Calculated properties

GdCu in Pm-3m was studied in WC, where its density of states within about 0.2 eV of the Fermi level equals 0.871 states/eV per atom, its mean Fermi velocity equals 4.353 10⁵ m/s, its spin polarisation near the Fermi level equals 2.73 % and its largest spin moment on one atom equals 6.978 μB.
Mg2Zr5ScRu4 in I4/mmm was studied in r²SCAN, where its density equals 7.088 g/cm³, its mean distance to the nearest neighbour equals 2.841 Å, its lattice constant a equals 4.661 Å, its lattice constant c equals 20.57 Å, its mean distance from Sc to its 4 nearest neighbours equals 2.860 Å and its mean distance from Zr to its 4 nearest neighbours equals 2.803 Å.